First-principles data

[DFT-r2SCAN] WV4Zr [F-43m]: DOS at the Fermi level = 1.55 per eV per atom
[DFT-r2SCAN] CuTiZr2 [P4/mmm]: stiffness matrix element C11 = 179 GPa, stiffness matrix element C12 = 60.6 GPa, stiffness matrix element C13 = 94.7 GPa, stiffness matrix element C33 = 153 GPa, stiffness matrix element C44 = 64.1 GPa, stiffness matrix element C66 = 38.0 GPa